First-principles data

1. a-InGaZnO$_{4}$ (cooling rate 3 K/ps), In atom (bonded to 6 O; 3.88 Å from the defect) at interstitial H (charge -1; as a hydroxyl; nearest metals Ga at 2.4 Å, Zn at 2.6 Å, Ga at 2.6 Å, In at 2.7 Å and In at 2.9 Å): HSE06 on r²SCAN geometries (remark: such values missed their lab check, which had only other elements; a learned potential made the glass; metals trap two of the electrons, and in HSE06 such forms are almost never as stable as charge +1; includes a lasting rearrangement of the glass) ¹¹⁵In NQCC (C_Q) 218 MHz